Calculated properties

r2SCAN predicts that ordered Ba0.75Sr0.25O2 in Fmmm, #69 (remark: doubtful: the cell and its end members may not have kept one structure) has a mixing enthalpy with respect to Immm SrO2 and Immm BaO2 of 9.853 meV per atom. LDA predicts that BaSr3O8 in Fmmm (remark: doubtful: it includes the strain energy of another functional's geometry) has a mixing enthalpy with respect to Immm SrO2 and Immm BaO2 of 9.150 meV per atom. PBEsol predicts that BaSrO4 in Pmmm (remark: doubtful: two programs disagree under PBEsol) has a mixing enthalpy with respect to Immm SrO2 and Immm BaO2 of 29.51 meV per atom.